Simulation summary

With optB88-vdW, we obtain for orthorhombic Cs3KRb2S6 (Imm2) (remark: doubtful: it includes the strain energy of another functional's geometry) a formation energy referenced to the Imm2 phases of CsRbS2 and CsKS2 of -0.307 meV atom⁻¹.